First-principles data

HSE06 run on AuLa4Cl3 [R-3m, no. 166] finished: calculated bandgap energy = 0.00 eV
r2SCAN+rVV10 run on InRhSb [Cmce, no. 64] finished: calculated bandgap energy = 0.00 eV
r²SCAN run on Pd2PrAs2 [I4/mmm, no. 139] (remark: 4f levels left out) finished: calculated bandgap energy = 0.00 eV
HSE06 run on Dy2BaO4 [Pnma, no. 62] (remark: 4f levels left out) finished: calculated bandgap energy = 4.75 eV
HSE06 run on Bi2Pb3Po2S4 [R-3m, no. 166] (remark: without spin-orbit coupling) finished: calculated bandgap energy = 0.66 eV
G0W0 with spin-orbit coupling run on HfSe2S [P21/m, no. 11] finished: calculated bandgap energy = 1.36 eV
DD-r2SCANH with spin-orbit coupling run on Be2Ge2As3P [C2, no. 5] finished: calculated bandgap energy = 1.26 eV
HSE06 run on As4Te3S3 [Cm, no. 8] finished: calculated bandgap energy = 0.95 eV